When CuAgS in No. 62 is calculated with DD-r²SCANH with spin-orbit coupling, the Eg^dir − Eg (DD-r2SCANH) is 0.00 eV.

When NbBi7Si8O28 in No. 1 is calculated with r²SCAN, the ρ is 6.31 g/cm³, the energy relative to the most stable decomposition products is 99 meV per atom and the atomisation energy per atom is 5.46 eV atom⁻¹.